crystal, system, functional, remark, result
amorphous SiO2 with 4.1 OH per nm², "reaction [C2H3O2]* + MoO2Cl2 → Cl* + [C2H3O2]MoO2Cl at a full inhibitor layer of acetic acid (bound by AcOH + OH* → C2H3O2* + H2O; 3.4 per nm²), less one molecule per cell,, 1.45 nm² cell, gas at 10 Pa", transition-state theory on rev-vdW-DF2//r2SCAN+rVV10, not checked against measurements; one patch of a glass that a learned potential made; the slab has a lower form; with estimated vibrations, "log10 of net reaction events per site per second at 250 °C, disregarding competing reactions -8.5; log10 of net reaction events per site per second at 400 °C, disregarding competing reactions -6.7; log10 of net reaction events per site per second at 550 °C, disregarding competing reactions -5.6"
a-HfO2 (6.7 OH/nm²), "reaction [C2H5O]* + Ru(tmm)(CO)3 → [C2H5O]Ru(tmm)(CO)2* + CO (Ru(tmm)(CO)3 = tricarbonyl(trimethylenemethane)ruthenium) at a full inhibitor layer of ethanol (bound by EtOH + OH* → C2H5O* + H2O; 5.9 per nm²), less one molecule per cell,, supercell area 1.19 nm², p_gas = 10 Pa", transition-state theory on optB88-vdW//r2SCAN+rVV10, "not checked against measurements; a higher saddle may lie on the way; from a constrained structure, not a true saddle; one patch of a glass that a learned potential made; the constraint may raise the top; with estimated vibrations", "log10 of net reaction events per site per second at 150 °C, disregarding competing reactions -30.8; log10 of net reaction events per site per second at 250 °C, disregarding competing reactions -25.0; log10 of net reaction events per site per second at 350 °C, disregarding competing reactions -21.1"
amorphous Si3N4 with 4.3×10¹⁴ cm⁻² NH2 and 4.3×10¹⁴ cm⁻² NH, "reaction Mo(cht)(CO)3 → Mo(cht)(CO)2* + CO (Mo(cht)(CO)3 = tricarbonyl(cycloheptatriene)molybdenum) at a full inhibitor layer of acetylacetone (enol) (bound by Hacac + NH2* → C5H7O2* + NH3; 3.4 per nm²), supercell area 1.16 nm², p_gas = 10 Pa", transition-state theory on r2SCAN+rVV10, "not checked against measurements; from a constrained structure, not a true saddle; its edge-sharing tetrahedra may be unusually reactive; one patch of a glass that a learned potential made; the final products' energy is unknown; the slab has a lower form; with estimated vibrations", "log10 of net reaction events per site per second at 150 °C, disregarding competing reactions -69.5; log10 of net reaction events per site per second at 250 °C, disregarding competing reactions -56.5; log10 of net reaction events per site per second at 350 °C, disregarding competing reactions -47.7"
"W (110), bare", "reaction [C5H7O2]* + Mo(PhEt)2 → [C5H7O2]Mo(PhEt)* + PhEt (Mo(PhEt)2 = bis(ethylbenzene)molybdenum) at a full inhibitor layer of acetylacetone (enol) (bound by Hacac → C5H7O2* + ½ H2; 2.7 per nm²), supercell area 1.48 nm², p_gas = 10 Pa", transition-state theory on r2SCAN+rVV10, "not checked against measurements; from a constrained structure, not a true saddle; the constraint may raise the top; with estimated vibrations", "log10 of net reaction events per site per second at 150 °C, disregarding competing reactions -35.0; log10 of net reaction events per site per second at 250 °C, disregarding competing reactions -28.9; log10 of net reaction events per site per second at 350 °C, disregarding competing reactions -24.7"
amorphous WO3 with 4.1 OH per nm² (a model of tungsten's native oxide), "reaction O-H* + MoOF4 → O-MoOF3* + HF, 1.46 nm² cell, gas at 10 Pa", transition-state theory on optB88-vdW//r2SCAN+rVV10, r2SCAN+rVV10 missed its lab check on sticking probabilities; an unconfirmed saddle; an upper limit; one patch of a glass that a learned potential made; with estimated vibrations, "log10 of net reaction events per site per second at 150 °C, disregarding competing reactions 4.2; log10 of net reaction events per site per second at 250 °C, disregarding competing reactions 4.0; log10 of net reaction events per site per second at 350 °C, disregarding competing reactions 3.8; log10 of net reaction events per site per second at 450 °C, disregarding competing reactions 3.6"
"amorphous MoO3 slab with a surface OH density of 4.1 per nm², modeling the native oxide on molybdenum", "reaction O-H* + MoCl5 → O-MoCl4* + HCl at a full inhibitor layer of butanethiol (bound by BuSH + OH* → C4H9S* + H2O; 4.1 per nm²), less one molecule per cell,, supercell area 1.46 nm², p_gas = 10 Pa", transition-state theory on r2SCAN+rVV10, "not checked against measurements; from a constrained structure, not a true saddle; one patch of a glass that a learned potential made; the products lie above the transition state; with estimated vibrations", "log10 of net reaction events per site per second at 250 °C, disregarding competing reactions 3.2; log10 of net reaction events per site per second at 400 °C, disregarding competing reactions 2.4; log10 of net reaction events per site per second at 550 °C, disregarding competing reactions 1.9"
amorphous-like RuO2 layer on Ru(0001) with 3.8 surface OH per nm² (modelling Ru's native oxide), "reaction Hf(NMe2)4 → C8H23HfN4* + H* (by C-H scission; Hf(NMe2)4 = tetrakis(dimethylamido)hafnium), supercell area 1.57 nm², p_gas = 10 Pa", transition-state theory on r2SCAN+rVV10, "this method missed its lab check on sticking probabilities; a structure isn't fully relaxed; includes a change of the surface's moments; includes a rearrangement of the surface; one patch of a glass that a learned potential made; other bonds change too; the product can fall back, so it assumes a further step that takes 1 s; with estimated vibrations", "log10 of net reaction events per site per second at 150 °C, disregarding competing reactions -2.6; log10 of net reaction events per site per second at 250 °C, disregarding competing reactions -2.0; log10 of net reaction events per site per second at 350 °C, disregarding competing reactions -1.6; log10 of net reaction events per site per second at 450 °C, disregarding competing reactions -1.4"
amorphous Al2O3 with 7.2 OH per nm², "reaction O-H* + Hf(NO3)4 → O-Hf(NO3)3* + HNO3, 1.11 nm² cell, gas at 10 Pa", transition-state theory on rev-vdW-DF2//r2SCAN+rVV10, this method missed its lab check on sticking probabilities; includes a surface proton's move; one patch of a glass that a learned potential made; other bonds change too; the slab has a lower form, "log10 of net reaction events per site per second at 150 °C, disregarding competing reactions 1.4; log10 of net reaction events per site per second at 250 °C, disregarding competing reactions 3.5; log10 of net reaction events per site per second at 350 °C, disregarding competing reactions 3.7; log10 of net reaction events per site per second at 450 °C, disregarding competing reactions 3.1"
amorphous Ta2O5 with 4.7 OH per nm², "reaction Mo(CO)6 → Mo(CO)5* + CO, 1.27 nm² cell, gas at 10 Pa", transition-state theory on rev-vdW-DF2//r2SCAN+rVV10, this method missed its lab check on sticking probabilities; one patch of a glass that a learned potential made; the slab has a lower form, "log10 of net reaction events per site per second at 150 °C, disregarding competing reactions -9.0; log10 of net reaction events per site per second at 250 °C, disregarding competing reactions -7.3; log10 of net reaction events per site per second at 350 °C, disregarding competing reactions -6.2; log10 of net reaction events per site per second at 450 °C, disregarding competing reactions -5.4"
"Ru(0001), with a quarter layer of O in hcp hollows (2×2)", "reaction Ru(EtCp)2 → C14H17Ru* + H* (by C-H scission, on the surface's metal atoms; Ru(EtCp)2 = bis(ethylcyclopentadienyl)ruthenium), 1.01 nm² cell, gas at 10 Pa", transition-state theory on optB88-vdW//r2SCAN+rVV10, r2SCAN+rVV10 missed its lab check on sticking probabilities; assumes that the H is carried off; crowded by its periodic images, "log10 of net reaction events per site per second at 150 °C, disregarding competing reactions 4.2; log10 of net reaction events per site per second at 250 °C, disregarding competing reactions 4.1; log10 of net reaction events per site per second at 350 °C, disregarding competing reactions 4.1; log10 of net reaction events per site per second at 450 °C, disregarding competing reactions 4.1"
"native cobalt oxide, modelled as wurtzite CoO(0001) with 5.7 bridging OH/nm²", "reaction MoOF4 → MoOF3* + F*, supercell area 1.40 nm², p_gas = 10 Pa", transition-state theory on rev-vdW-DF2//r2SCAN+rVV10, "this method missed its lab check on sticking probabilities; a higher saddle may lie on the way; includes a rearrangement of the surface; other bonds change too; the product can fall back, so it assumes a further step that takes 1 s; this method nearly closes the oxide's gap", "log10 of net reaction events per site per second at 150 °C, disregarding competing reactions -1.2; log10 of net reaction events per site per second at 250 °C, disregarding competing reactions -0.9; log10 of net reaction events per site per second at 350 °C, disregarding competing reactions -0.7; log10 of net reaction events per site per second at 450 °C, disregarding competing reactions -0.5"
"Mo (110), bare", "reaction [C4H10O3P]* + Mo(cht)(CO)3 → [C4H10O3P]Mo(cht)(CO)2* + CO (Mo(cht)(CO)3 = tricarbonyl(cycloheptatriene)molybdenum) at a full inhibitor layer of butylphosphonic acid (bound by BuPO3H2 → PC4H10O3* + ½ H2; 5.9 per nm²), supercell area 1.54 nm², p_gas = 10 Pa", transition-state theory on optB88-vdW//r2SCAN+rVV10, "not checked against measurements; from a constrained structure, not a true saddle; the final products' energy is unknown; with estimated vibrations", "log10 of net reaction events per site per second at 150 °C, disregarding competing reactions -79.8; log10 of net reaction events per site per second at 250 °C, disregarding competing reactions -65.4; log10 of net reaction events per site per second at 350 °C, disregarding competing reactions -55.6"
clean TiN(100), "reaction Mo(MeCp)(CO)2(NO) → O* + C8H7MoNO2* (Mo(MeCp)(CO)2(NO) = dicarbonyl(methylcyclopentadienyl)(nitrosyl)molybdenum) at a full inhibitor layer of acetylacetone (enol) (bound by Hacac → C5H7O2* + ½ H2; 3.4 per nm²), supercell area 1.78 nm², p_gas = 10 Pa", transition-state theory on rev-vdW-DF2//r2SCAN+rVV10, "not checked against measurements; a product has no bond to the surface, and might desorb; its electronic state is in doubt; with estimated vibrations", "log10 of net reaction events per site per second at 150 °C, disregarding competing reactions -23.5; log10 of net reaction events per site per second at 250 °C, disregarding competing reactions -19.7; log10 of net reaction events per site per second at 350 °C, disregarding competing reactions -17.1"
a-TiO2 (4.1 OH/nm²), "reaction Ru(tmm)(CO)3 → Ru(tmm)(CO)2* + CO (Ru(tmm)(CO)3 = tricarbonyl(trimethylenemethane)ruthenium) at a full inhibitor layer of trimethoxy(propyl)silane (bound by Si(nPr)(OMe)3 + H* → SiC5H13O2* + CH4O; 2.0 per nm²), less one molecule per cell,, supercell area 1.46 nm², p_gas = 10 Pa", transition-state theory on optB88-vdW//r2SCAN+rVV10, not checked against measurements; an unconfirmed saddle; one patch of a glass that a learned potential made; with estimated vibrations, "log10 of net reaction events per site per second at 150 °C, disregarding competing reactions -13.7; log10 of net reaction events per site per second at 250 °C, disregarding competing reactions -11.3; log10 of net reaction events per site per second at 350 °C, disregarding competing reactions -9.6"
"hydroxylated m-ZrO2(-111), bridging OH coverage 4.5 nm⁻²", "reaction [C4H11O3P]* + Ru(tmm)(CO)3 → [C4H11O3P]Ru(tmm)(CO)2* + CO (Ru(tmm)(CO)3 = tricarbonyl(trimethylenemethane)ruthenium) at a full inhibitor layer of butylphosphonic acid (bound by BuPO3H2 + OH* → PC4H10O3* + H2O; 4.5 per nm²), less one molecule per cell,, supercell area 1.33 nm², p_gas = 10 Pa", transition-state theory on ωB97M-V//r2SCAN+rVV10, "not checked against measurements; from a constrained structure, not a true saddle; the reference layer relaxed to a lower form; with estimated vibrations", "log10 of net reaction events per site per second at 150 °C, disregarding competing reactions -21.4; log10 of net reaction events per site per second at 250 °C, disregarding competing reactions -17.4; log10 of net reaction events per site per second at 350 °C, disregarding competing reactions -14.6"